Computed values

We ran HSE06 on Ge substituting for As in Ba4As in Pm-3m (25% Ge) (remark: doubtful) and found that its density of states within about 0.4 eV of the Fermi level is 0.862 states/eV per atom.
We ran LDA on Co-site Zn in hexagonal Au1 Co1 O2 in P63/mmc, #194 (sublattice concentration 1/8) (remark: doubtful: the moment doesn't fit the electron count, so bands are partly filled on this k-mesh) and found that its net spin moment of the cell is 0.751 μB and its largest spin moment on one atom is 0.075 μB.
When a neutral Mo monovacancy (next to 4 Mo and 4 Ta) in rhombohedral Mo3 Ta2 in R-3m, #166 (calculated in a cell of 35 atoms) is calculated with PBEsol+DMFT, the largest lasting moment of a d shell in the paramagnet is 0.089 μB and the largest instantaneous moment of a d shell is 1.765 μB.
When orthorhombic Al1 Mo5 Nb6 in Immm, #71 is calculated with optPBE-vdW, the density of states within about 0.4 eV of the Fermi level is 0.662 states/eV per atom.